Simulation summary

According to PW91, the point defect Co_Pd^{×} (site 1 of 2) in CoPd2RuSi8 [P2/m, no. 10] (24-atom supercell, referenced to the pure elements) (remark: doubtful: it includes the strain energy of another functional's geometry) has an energy of formation of -0.89 eV.
At the r2SCAN level, the point defect Au_i^{×} in AuPt [R-3m, no. 166] (32-atom host supercell, Au-rich regime) (remark: doubtful: two programs disagree under PBEsol) shows an energy of formation of 5.42 eV.
According to PET-OMat-S (machine-learned potential), the point defect Va_Ti^{×} (next to 6 N) in CN4Ti5 [C2/m, no. 12] (30-atom supercell, referenced to the pure elements) has an energy of formation of 3.49 eV.
At the r2SCAN level, the point defect Va_N^{×} (next to 3 Ge and 1 Si) in Ge5N8Si [R-3m, no. 166] (28-atom supercell, referenced to the pure elements) (remark: doubtful: it includes the strain energy of another functional's geometry) shows an energy of formation of 2.93 eV.
According to PBE, the point defect Va_As^{×} in skutterudite As12LaOs4 (34-atom supercell, referenced to the pure elements) has an energy of formation of 2.86 eV.
At the PW91 level, a neutral Ti-on-Al antisite in TiRuIrAl [P4mm] (32-atom cell, from the pure elements) (remark: doubtful: it includes the strain energy of another functional's geometry) shows an energy of formation of 0.65 eV.
At the PET-OMat-S (machine-learned potential) level, the point defect Bi_i^{×} in BiGeSb3Te7 [P3m1, no. 156] (36-atom supercell, referenced to the pure elements) (remark: doubtful: it includes the strain energy of another functional's geometry) shows an energy of formation of 1.83 eV.
According to revPBE+D3(BJ), the point defect H_i^{×} in AgCu3O2 [R-3m, no. 166] (24-atom supercell, referenced to the pure elements) (remark: doubtful: it includes the strain energy of another functional's geometry) has an energy of formation of 0.85 eV.
According to r2SCAN, the point defect Va_Mo^{×} (site 1 of 2) in Mo3S8Ti [P-6m2, no. 187] (36-atom supercell, referenced to the pure elements) (remark: doubtful: it includes the strain energy of another functional's geometry) has an energy of formation of 7.07 eV.
According to LDA, the point defect H_i^{×} in Ir (iridium) (36-atom supercell, referenced to the pure elements) (remark: doubtful: it includes the strain energy of another functional's geometry) has an energy of formation of 0.26 eV.
At the PW91 level, the point defect Va_Si^{×} (site 3 of 11) in GeSi11 [P3m1, no. 156] (48-atom host supercell, Si-rich regime) (remark: doubtful: it includes the strain energy of another functional's geometry) shows an energy of formation of 3.09 eV.
According to PET-MAD-S 1.6 (machine-learned potential), the point defect Va_Sn^{×} in CGeSiSn [P3m1, no. 156] (36-atom supercell, referenced to the pure elements) has an energy of formation of 3.86 eV.
According to PET-OMat-S (machine-learned potential), the point defect Va_Zr^{×} (site 2 of 3) in HfN6Zr5 [C2/m, no. 12] (24-atom supercell, referenced to the pure elements) has an energy of formation of 2.69 eV.
At the PBE+D3(BJ) level, the point defect Nb_Ta^{×} (site 1 of 2) in NbS8Ta3 [C2/m, no. 12] (24-atom supercell, referenced to the pure elements) shows an energy of formation of 0.02 eV.
At the SevenNet-l3i5 (machine-learned potential) level, the point defect Co_Si^{×} (site 3 of 3) in Co3Ru2Si5 [P4/mmm, no. 123] (40-atom supercell, referenced to the pure elements) shows an energy of formation of 0.22 eV.
At the r2SCAN level, the point defect Va_B^{×} in B2LaRh3 [P6/mmm, no. 191] (36-atom supercell, referenced to the pure elements) shows an energy of formation of 0.71 eV.